Calculated properties

crystal & space group & method & result \\
\hline
PdSnAs2 & C2/m & r²SCAN & maximum ρλ over the transport axes 28.6 ×10⁻¹⁶ Ω m² \\
CoZn$_6$ & Fm-3m, #225 & r²SCAN & distance between the nearest cobalt and zinc atoms 2.60 angstrom; Zn–Zn nearest-neighbor distance 2.60 angstrom \\
Ba$_3$RhCu & P2$_1$/m, #11 & r²SCAN & imaginary dielectric function ε$_2$ (interband only) at 3 eV 8.8; imaginary dielectric function ε$_2$ (interband only) at 5 eV 2.6 \\
SrAl$_2$Se$_2$S$_2$ & Cccm, #66 & r2SCAN+rVV10 & ⟨V$_{Bader}$⟩(Sr) 19.8 Å3; ⟨V$_{Bader}$⟩(Al) 5.5 Å3; ⟨V$_{Bader}$⟩(Se) 37.1 Å3; ⟨V$_{Bader}$⟩(S) 33.7 Å3 \\
cementite-type Ni$_3$C & - & r²SCAN & volume per atom 9.1 Å3/atom \\
Sr4NiRuO8 & Cmmm, #65 & r2SCAN+U & transport spin polarization P$_t$ 100 % \\
YIn$_3$Se$_4$ & R-3m, #166 & r2SCAN+rVV10 & distance between the nearest indium and selenium atoms 2.80 angstrom; distance between the nearest yttrium and selenium atoms 2.86 angstrom \\
C$_6$H$_4$PbS$_2$ & P2$_1$/c, #14 & r2SCAN+rVV10 shifted to the HSE06 gap & refractive index at 589 nm in a direction 12° from the a axis 2.41; refractive index along the b axis at 589 nm 2.57; refractive index at 589 nm at 14° to the c axis 2.88 \\
NbNi$_2$Pd & Pmmn, #59 & r²SCAN & imaginary dielectric function ε$_2$ (interband only) at 0.5 eV 38; imaginary dielectric function ε$_2$ (interband only) at 0.75 eV 34; imaginary dielectric function ε$_2$ (interband only) at 1 eV 34; imaginary dielectric function ε$_2$ (interband only) at 1.25 eV 34; imaginary dielectric function ε$_2$ (interband only) at 1.5 eV 36; imaginary dielectric function ε$_2$ (interband only) at 2 eV 33 \\
La$_2$CrVS$_6$ & P2$_1$/c, #14 & r²SCAN & absolute value of eQV_zz/h at the chromium nucleus 7.48 MHz; frequency of the uppermost Cr NQR line 3.84 MHz; electric field gradient V$_{zz}$ at V 5.01 ×10²¹ V/m²; η of the EFG at V 0.35; absolute value of eQV_zz/h at the vanadium nucleus 6.30 MHz; frequency of the uppermost V NQR line 1.33 MHz \\
KAgPO4 & Pna21, #33 & r²SCAN & formation energy per atom -1.81 eV per atom \\
Cu$_2$Zn & I4$_1$/amd, #141 & r²SCAN & mean atoms-in-molecules (AIM) charge on Cu -0.10 e; mean atoms-in-molecules (AIM) charge on Zn 0.19 e \\
Bi2ZnTiO6 & Cm & r2SCAN+rVV10 & ⟨V$_{Bader}$⟩(Bi) 19.6 Å3; ⟨V$_{Bader}$⟩(Zn) 9.5 Å3; ⟨V$_{Bader}$⟩(Ti) 7.3 Å3; ⟨V$_{Bader}$⟩(O) 13.2 Å3 \\
RbHg2TcBr8 & P-1 & r2SCAN+rVV10 shifted to the HSE06 gap & refractive index at 589 nm in a direction 4° from the a axis 1.39; principal refractive index at 589 nm approximately along b* 2.19; refractive index at 589 nm nearly normal to the ab plane 2.52 \\
CeIrSi$_3$ & I4mm, #107 & r²SCAN & occupation n_5d per Ce atom 2.3; cerium 5d band centre (filled states only, Fermi level at zero) -3.54 eV; occupation n_4f per Ce atom 1.2; cerium 4f band centre (filled states only, Fermi level at zero) -0.56 eV; occupation n_5d per Ir atom 8.1; iridium 5d band centre (filled states only, Fermi level at zero) -3.93 eV \\
CaMgPd$_4$Sn$_2$ & R-3m, #166 & r²SCAN & PDOS(E$_F$) of calcium 3d orbitals per eV per atom of Ca 0.28; PDOS(E$_F$) of palladium 4d orbitals per eV per atom of Pd 0.22; PDOS(E$_F$) of tin 5s orbitals per eV per atom of Sn 0.070; PDOS(E$_F$) of tin 5p orbitals per eV per atom of Sn 0.53 \\
Ni$_9$RuGa$_2$ & P4/mmm, #123 & r²SCAN & avg. spin mag. moment per Ru (own + induced) 1.67 Bohr magnetons \\
LiB & P6$_3$/mmc, #194 & r²SCAN & occupation n_2p per B atom 2.9; boron 2p band centre (filled states only, Fermi level at zero) -3.90 eV \\
C8H12O2 & P21/c & r2SCAN+rVV10 & distance between the nearest carbon and hydrogen atoms 1.09 angstrom; distance between the nearest carbon and oxygen atoms 1.44 angstrom \\
Cu2CdTe3O8Cl2 & P2/c & r2SCAN+U+rVV10 & calculated bandgap 2.36 eV \\
BaNiC$_2$ & Amm2, #38 & HSE & calculated bandgap 0.86 eV \\
RbTlHgCl$_6$ & P312, #149 & r2SCAN+rVV10 & band center ε_5d − E$_{VBM}$ of occupied Hg states -4.88 eV; occupation n_3p per Cl atom 5.5; band center ε_3p − E$_{VBM}$ of occupied Cl states -1.35 eV \\
Er$_2$ReC$_2$ & Pnma, #62 & r²SCAN & Drude plasma energy ħΩ_p 2.66 eV; root-mean-square Fermi velocity 3.36 ×10⁵ m/s; λ × ρ$_0$ 26.0 ×10⁻¹⁶ Ω m²; plasma frequency along the direction where it is lowest 2.33 eV; max. plasma freq. 2.89 eV; electrical resistivity times electron mean free path (ρ·λ) for transport along the best axis 21.1 ×10⁻¹⁶ Ω m² \\
Cu2HfAl & P63/mmc & r²SCAN & PDOS(E$_F$) of copper 3d orbitals per eV per atom of Cu 0.088; PDOS(E$_F$) of hafnium 5d orbitals per eV per atom of Hf 0.65; PDOS(E$_F$) of aluminum 3p orbitals per eV per atom of Al 0.29 \\